Simulation summary

r²SCAN+rVV10 predicts that the (010) surface of Ga3AlSeTe5 [Cm] (6.2 Å film) has an ionization energy of 5.4 eV. HISS+SOC predicts that the (010) surface of YTaN2O [Pmc21] (6.1 Å film) has an ionization energy of 6.2 eV. HSE12s gives a (111)-oriented antifluorite Mg2C surface (15.7 Å slab) an ionization energy of 3.2 eV. rVV10 gives a two-dimensional crystal of monoclinic PtSn2ZrSe8 [C2, No. 5] (1 ML) an ionization energy of 5.9 eV. LDA gives a (010)-oriented orthorhombic Ga3NPAs surface [Imm2, No. 44] (7.4 Å slab) an ionization energy of 4.9 eV. HISS predicts that a (110)-oriented monoclinic Zr3Sr2O8 surface [C2/m, No. 12] (11.2 Å slab) has an ionization energy of 7.2 eV. HSE03 predicts that a two-dimensional crystal of ordered In0.5Ga0.5Te (remark: doubtful) has an ionization energy of 5.8 eV. LDA gives a two-dimensional crystal of triclinic Bi2MgF12 [P-1, No. 2] (2 ML) an ionization energy of 10.4 eV. HSE06 gives a (11-20)-oriented hexagonal AuSrP surface [P-6m2, No. 187] (8.6 Å slab) an ionization energy of 3.7 eV. SOGGA gives a (110) film of Ga2PAs (about 10 Å thick, with Sb for the outermost As) an ionization energy of 4.6 eV. r2SCAN predicts that a (100)-oriented orthorhombic Sr3AsSb surface [Pmmn, No. 59] (7.1 Å slab) has an ionization energy of 3.9 eV. HSE06 predicts that the (110) surface of CdZnO2 [Cmc21] (9.1 Å film) (remark: doubtful: the cells may differ in a second way, such as a distortion that only some of them made, so their differences needn't come from the stated change) has an ionization energy of 6.4 eV.